Relaxed structures from a DFT study of H2 adsorbed on Si-terminated tetragonal WSi2(112) precovered with 4.8 CH per nm²

They can include metastable forms and reference structures, such as a clean host or a free molecule. Learned potentials proposed many of the starting structures, and made any amorphous part.

A slab (C6H8Si60W24), relaxed in rev-vdW-DF2 with the first 48 atoms held:
98
Lattice="12.8777 0 0 -3.2607 9.6582 0 0 0 25" pbc="T T F"
Si 3.079 3.092 6
Si 9.518 3.092 6
Si -0.154 6.311 6
Si 6.285 6.311 6
Si 3.051 9.531 6
Si 9.49 9.531 6
Si 5.51 2.3 6.67
Si 11.949 2.3 6.67
Si 2.276 5.519 6.67
Si 8.715 5.519 6.67
Si -0.957 8.739 6.67
Si 5.482 8.739 6.67
W 1.479 1.485 7.322
W 7.918 1.485 7.322
W 4.685 4.705 7.322
W 11.124 4.705 7.322
W 1.451 7.924 7.322
W 7.89 7.924 7.322
Si 3.887 0.671 7.973
Si 10.326 0.671 7.973
Si 0.654 3.89 7.973
Si 7.093 3.89 7.973
Si 3.86 7.109 7.973
Si 10.299 7.109 7.973
Si 3.085 3.098 8.643
Si 9.524 3.098 8.643
Si -0.148 6.317 8.643
Si 6.29 6.317 8.643
Si 3.057 9.537 8.643
Si 9.496 9.537 8.643
W 5.493 2.283 9.294
W 11.932 2.283 9.294
W 2.26 5.503 9.294
W 8.699 5.503 9.294
W -0.973 8.722 9.294
W 5.465 8.722 9.294
Si 1.462 1.468 9.946
Si 7.901 1.468 9.946
Si 4.668 4.688 9.946
Si 11.107 4.688 9.946
Si 1.435 7.907 9.946
Si 7.874 7.907 9.946
Si 3.893 0.676 10.616
Si 10.332 0.676 10.616
Si 0.66 3.896 10.616
Si 7.099 3.896 10.616
Si 3.866 7.115 10.616
Si 10.304 7.115 10.616
W 3.086 3.097 11.311
W 9.525 3.097 11.31
W -0.147 6.317 11.31
W 6.292 6.316 11.31
W 3.059 9.536 11.31
W 9.497 9.536 11.31
Si 5.497 2.302 11.934
Si 11.936 2.302 11.935
Si 2.264 5.522 11.934
Si 8.703 5.521 11.934
Si -0.969 8.741 11.934
Si 5.47 8.741 11.935
Si 1.478 1.508 12.646
Si 7.917 1.508 12.646
Si 4.684 4.728 12.647
Si 11.123 4.727 12.646
Si 1.451 7.947 12.646
Si 7.889 7.947 12.646
W 3.893 0.693 13.19
W 10.332 0.694 13.19
W 0.659 3.914 13.189
W 7.099 3.913 13.189
W 3.866 7.133 13.189
W 10.305 7.133 13.189
Si 6.193 0.019 13.917
Si 12.631 0.02 13.918
Si 2.958 3.239 13.919
Si 9.398 3.238 13.917
Si -0.275 6.457 13.916
Si 6.164 6.458 13.919
Si -0.776 2.313 14.505
Si 5.661 2.314 14.505
Si 2.429 5.532 14.5
Si 8.869 5.533 14.503
Si -0.806 8.753 14.504
Si 5.635 8.751 14.507
C 3.902 2.116 14.99
C 10.342 2.116 14.989
C 0.671 5.338 14.989
C 7.111 5.336 14.989
C -2.564 8.555 14.989
C 3.875 8.555 14.989
H 3.536 1.86 15.987
H 9.975 1.861 15.987
H 0.305 5.083 15.987
H 6.746 5.081 15.987
H 3.508 8.3 15.986
H 9.946 8.299 15.987
H 4.337 5.814 16.993
H 4.539 5.911 17.712

A slab (C6H8Si60W24), relaxed in rev-vdW-DF2 with the first 48 atoms held:
98
Lattice="12.8777 0 0 -3.2607 9.6582 0 0 0 25" pbc="T T F"
Si 3.079 3.092 6
Si 9.518 3.092 6
Si -0.154 6.311 6
Si 6.285 6.311 6
Si 3.051 9.531 6
Si 9.49 9.531 6
Si 5.51 2.3 6.67
Si 11.949 2.3 6.67
Si 2.276 5.519 6.67
Si 8.715 5.519 6.67
Si -0.957 8.739 6.67
Si 5.482 8.739 6.67
W 1.479 1.485 7.322
W 7.918 1.485 7.322
W 4.685 4.705 7.322
W 11.124 4.705 7.322
W 1.451 7.924 7.322
W 7.89 7.924 7.322
Si 3.887 0.671 7.973
Si 10.326 0.671 7.973
Si 0.654 3.89 7.973
Si 7.093 3.89 7.973
Si 3.86 7.109 7.973
Si 10.299 7.109 7.973
Si 3.085 3.098 8.643
Si 9.524 3.098 8.643
Si -0.148 6.317 8.643
Si 6.29 6.317 8.643
Si 3.057 9.537 8.643
Si 9.496 9.537 8.643
W 5.493 2.283 9.294
W 11.932 2.283 9.294
W 2.26 5.503 9.294
W 8.699 5.503 9.294
W -0.973 8.722 9.294
W 5.465 8.722 9.294
Si 1.462 1.468 9.946
Si 7.901 1.468 9.946
Si 4.668 4.688 9.946
Si 11.107 4.688 9.946
Si 1.435 7.907 9.946
Si 7.874 7.907 9.946
Si 3.893 0.676 10.616
Si 10.332 0.676 10.616
Si 0.66 3.896 10.616
Si 7.099 3.896 10.616
Si 3.866 7.115 10.616
Si 10.304 7.115 10.616
W 3.076 3.084 11.281
W 9.52 3.103 11.349
W -0.143 6.308 11.335
W 6.292 6.322 11.295
W 9.487 9.519 11.268
W 3.043 9.55 11.385
Si 11.924 2.303 11.947
Si 8.717 5.511 11.902
Si -0.943 8.706 11.883
Si 5.482 2.3 11.973
Si 2.253 5.507 11.984
Si 5.471 8.717 11.998
Si 4.647 4.72 12.423
Si 1.434 1.439 12.549
Si 7.895 7.984 12.522
Si 7.906 1.505 12.684
Si 11.111 4.716 12.725
Si 1.491 7.939 12.754
W 3.834 0.69 13.214
W 10.352 0.666 13.183
W 0.682 3.87 13.169
W 7.064 3.989 13.188
W 3.894 7.063 13.157
W 10.31 7.158 13.197
Si 2.81 2.862 13.931
Si -0.259 6.325 13.929
Si 9.416 9.535 13.915
Si 9.256 3.111 13.969
Si 6.361 0.077 14.077
Si 5.872 5.956 14.081
Si -1.113 8.932 14.347
Si 8.358 6.186 14.418
Si -0.738 2.234 14.47
Si 2.704 5.409 14.641
Si 5.904 8.62 14.639
Si 5.398 3.055 14.779
C 5.229 1.214 14.987
C 10.378 2.112 15.004
C 0.869 5.328 14.994
C 4.09 8.488 14.989
C 3.716 3.866 15.275
C 6.838 7.048 15.26
H 4.864 0.813 15.943
H 10.049 1.832 16.009
H 0.464 5.016 15.964
H 3.712 8.197 15.976
H 3.302 3.426 16.204
H 6.667 6.732 16.304
H 10.647 5.242 16.823
H 10.689 4.916 17.5

A slab (C6H8Si60W24), relaxed in rev-vdW-DF2 with the first 48 atoms held:
98
Lattice="12.8777 0 0 -3.2607 9.6582 0 0 0 25" pbc="T T F"
Si 3.079 3.092 6
Si 9.518 3.092 6
Si -0.154 6.311 6
Si 6.285 6.311 6
Si 3.051 9.531 6
Si 9.49 9.531 6
Si 5.51 2.3 6.67
Si 11.949 2.3 6.67
Si 2.276 5.519 6.67
Si 8.715 5.519 6.67
Si -0.957 8.739 6.67
Si 5.482 8.739 6.67
W 1.479 1.485 7.322
W 7.918 1.485 7.322
W 4.685 4.705 7.322
W 11.124 4.705 7.322
W 1.451 7.924 7.322
W 7.89 7.924 7.322
Si 3.887 0.671 7.973
Si 10.326 0.671 7.973
Si 0.654 3.89 7.973
Si 7.093 3.89 7.973
Si 3.86 7.109 7.973
Si 10.299 7.109 7.973
Si 3.085 3.098 8.643
Si 9.524 3.098 8.643
Si -0.148 6.317 8.643
Si 6.29 6.317 8.643
Si 3.057 9.537 8.643
Si 9.496 9.537 8.643
W 5.493 2.283 9.294
W 11.932 2.283 9.294
W 2.26 5.503 9.294
W 8.699 5.503 9.294
W -0.973 8.722 9.294
W 5.465 8.722 9.294
Si 1.462 1.468 9.946
Si 7.901 1.468 9.946
Si 4.668 4.688 9.946
Si 11.107 4.688 9.946
Si 1.435 7.907 9.946
Si 7.874 7.907 9.946
Si 3.893 0.676 10.616
Si 10.332 0.676 10.616
Si 0.66 3.896 10.616
Si 7.099 3.896 10.616
Si 3.866 7.115 10.616
Si 10.304 7.115 10.616
W 3.086 3.097 11.31
W 9.525 3.097 11.31
W -0.147 6.317 11.31
W 6.292 6.316 11.31
W 3.058 9.535 11.311
W 9.497 9.536 11.311
Si 5.498 2.302 11.934
Si 11.936 2.303 11.934
Si 2.265 5.522 11.934
Si 8.704 5.522 11.933
Si -0.969 8.741 11.935
Si 5.469 8.74 11.935
Si 1.477 1.508 12.647
Si 7.916 1.508 12.646
Si 4.685 4.728 12.645
Si 11.123 4.728 12.645
Si 1.45 7.947 12.647
Si 7.89 7.947 12.647
W 3.892 0.694 13.19
W 10.33 0.694 13.189
W 0.661 3.915 13.188
W 7.1 3.915 13.188
W 3.866 7.131 13.19
W 10.305 7.131 13.19
Si 6.192 0.02 13.92
Si 12.63 0.022 13.922
Si 2.957 3.233 13.915
Si 9.397 3.236 13.915
Si -0.273 6.459 13.917
Si 6.166 6.46 13.917
Si -0.775 2.313 14.5
Si 5.668 2.314 14.503
Si 2.426 5.532 14.503
Si 8.866 5.533 14.503
Si -0.806 8.752 14.505
Si 5.634 8.753 14.506
C 3.91 2.121 14.99
C 10.345 2.12 14.989
C 0.668 5.335 14.99
C 7.107 5.336 14.989
C -2.566 8.552 14.989
C 3.874 8.553 14.989
H 3.544 1.868 15.988
H 9.979 1.865 15.987
H 0.301 5.079 15.987
H 6.74 5.081 15.986
H 3.507 8.296 15.986
H 9.948 8.294 15.987
H 1.071 1.601 16.946
H 1.274 1.706 17.664

A slab (C6H8Si60W24), relaxed in rev-vdW-DF2 with the first 48 atoms held:
98
Lattice="12.8777 0 0 -3.2607 9.6582 0 0 0 25" pbc="T T F"
Si 3.079 3.092 6
Si 9.518 3.092 6
Si -0.154 6.311 6
Si 6.285 6.311 6
Si 3.051 9.531 6
Si 9.49 9.531 6
Si 5.51 2.3 6.67
Si 11.949 2.3 6.67
Si 2.276 5.519 6.67
Si 8.715 5.519 6.67
Si -0.957 8.739 6.67
Si 5.482 8.739 6.67
W 1.479 1.485 7.322
W 7.918 1.485 7.322
W 4.685 4.705 7.322
W 11.124 4.705 7.322
W 1.451 7.924 7.322
W 7.89 7.924 7.322
Si 3.887 0.671 7.973
Si 10.326 0.671 7.973
Si 0.654 3.89 7.973
Si 7.093 3.89 7.973
Si 3.86 7.109 7.973
Si 10.299 7.109 7.973
Si 3.085 3.098 8.643
Si 9.524 3.098 8.643
Si -0.148 6.317 8.643
Si 6.29 6.317 8.643
Si 3.057 9.537 8.643
Si 9.496 9.537 8.643
W 5.493 2.283 9.294
W 11.932 2.283 9.294
W 2.26 5.503 9.294
W 8.699 5.503 9.294
W -0.973 8.722 9.294
W 5.465 8.722 9.294
Si 1.462 1.468 9.946
Si 7.901 1.468 9.946
Si 4.668 4.688 9.946
Si 11.107 4.688 9.946
Si 1.435 7.907 9.946
Si 7.874 7.907 9.946
Si 3.893 0.676 10.616
Si 10.332 0.676 10.616
Si 0.66 3.896 10.616
Si 7.099 3.896 10.616
Si 3.866 7.115 10.616
Si 10.304 7.115 10.616
W 3.076 3.08 11.267
W -0.152 6.322 11.349
W 6.282 6.303 11.281
W 3.063 9.528 11.335
W 9.498 9.541 11.295
W 9.509 3.111 11.385
Si 5.523 2.267 11.884
Si 2.252 5.522 11.947
Si -0.955 8.73 11.904
Si 11.937 2.279 11.998
Si 8.688 5.519 11.973
Si 5.459 8.727 11.984
Si 7.851 7.939 12.424
Si 1.484 1.544 12.523
Si 4.64 4.659 12.547
Si 11.112 4.724 12.684
Si 1.44 7.935 12.724
Si 7.956 1.5 12.754
W 10.359 0.626 13.157
W 3.899 0.72 13.199
W 0.681 3.885 13.183
W 7.04 3.91 13.214
W 3.888 7.089 13.168
W 10.271 7.207 13.187
Si 3.006 3.097 13.911
Si 6.016 6.081 13.932
Si 2.946 9.543 13.929
Si -0.415 6.329 13.97
Si 9.567 3.297 14.077
Si 9.088 9.184 14.063
Si 5.353 2.494 14.348
Si -1.309 9.405 14.429
Si 2.469 5.451 14.469
Si -0.508 2.184 14.641
Si 5.909 8.628 14.641
Si 8.604 6.276 14.779
C 10.556 2.05 14.989
C 8.435 4.435 14.987
C 0.707 5.331 15.005
C 4.074 8.546 14.994
C 0.428 0.611 15.26
C 6.922 7.086 15.275
H 8.07 4.034 15.943
H 10.178 1.759 15.977
H 0.377 5.044 16.008
H 3.669 8.235 15.964
H 6.508 6.646 16.204
H 0.229 0.274 16.292
H 1.986 2.515 16.938
H 2.278 3.003 17.432

A slab (C6H8Si60W24), relaxed in rev-vdW-DF2 with the first 48 atoms held:
98
Lattice="12.8777 0 0 -3.2607 9.6582 0 0 0 25" pbc="T T F"
Si 3.079 3.092 6
Si 9.518 3.092 6
Si -0.154 6.311 6
Si 6.285 6.311 6
Si 3.051 9.531 6
Si 9.49 9.531 6
Si 5.51 2.3 6.67
Si 11.949 2.3 6.67
Si 2.276 5.519 6.67
Si 8.715 5.519 6.67
Si -0.957 8.739 6.67
Si 5.482 8.739 6.67
W 1.479 1.485 7.322
W 7.918 1.485 7.322
W 4.685 4.705 7.322
W 11.124 4.705 7.322
W 1.451 7.924 7.322
W 7.89 7.924 7.322
Si 3.887 0.671 7.973
Si 10.326 0.671 7.973
Si 0.654 3.89 7.973
Si 7.093 3.89 7.973
Si 3.86 7.109 7.973
Si 10.299 7.109 7.973
Si 3.085 3.098 8.643
Si 9.524 3.098 8.643
Si -0.148 6.317 8.643
Si 6.29 6.317 8.643
Si 3.057 9.537 8.643
Si 9.496 9.537 8.643
W 5.493 2.283 9.294
W 11.932 2.283 9.294
W 2.26 5.503 9.294
W 8.699 5.503 9.294
W -0.973 8.722 9.294
W 5.465 8.722 9.294
Si 1.462 1.468 9.946
Si 7.901 1.468 9.946
Si 4.668 4.688 9.946
Si 11.107 4.688 9.946
Si 1.435 7.907 9.946
Si 7.874 7.907 9.946
Si 3.893 0.676 10.616
Si 10.332 0.676 10.616
Si 0.66 3.896 10.616
Si 7.099 3.896 10.616
Si 3.866 7.115 10.616
Si 10.304 7.115 10.616
W 9.519 3.074 11.312
W -0.159 6.312 11.288
W 6.285 6.321 11.346
W 3.064 9.55 11.273
W 9.501 9.52 11.326
W 3.07 3.106 11.384
Si 5.491 2.301 11.946
Si 11.962 2.26 11.931
Si 2.237 5.537 11.947
Si 8.692 5.519 11.924
Si 5.498 8.739 11.862
Si -0.958 8.709 11.961
Si 11.105 4.665 12.543
Si 1.454 7.966 12.507
Si 7.906 1.507 12.63
Si 1.547 1.47 12.696
Si 4.64 4.728 12.702
Si 7.901 7.949 12.701
W 3.944 0.626 13.167
W 10.381 0.67 13.233
W 0.62 3.904 13.182
W 7.094 3.913 13.205
W 10.338 7.085 13.188
W 3.828 7.228 13.17
Si 9.366 3.212 13.897
Si -0.389 6.063 13.942
Si 6.003 6.379 13.919
Si 2.98 9.534 13.927
Si 9.494 9.599 13.924
Si 3.037 3.371 14.089
Si 5.293 9.032 14.317
Si 8.802 5.587 14.445
Si 5.681 2.214 14.488
Si -0.779 2.324 14.482
Si -0.488 8.634 14.644
Si 2.165 6.366 14.791
C 3.907 2.031 14.96
C 10.357 2.162 14.995
C 1.999 4.545 15.017
C 7.071 5.417 15.008
C -2.308 8.548 14.991
C 0.488 7.11 15.287
H 3.582 1.755 15.969
H 9.996 1.913 15.996
H 1.616 4.147 15.967
H 6.754 5.147 16.019
H -2.725 8.262 15.963
H 0.078 6.671 16.218
H 7.633 2.823 17.042
H 7.855 2.923 17.755
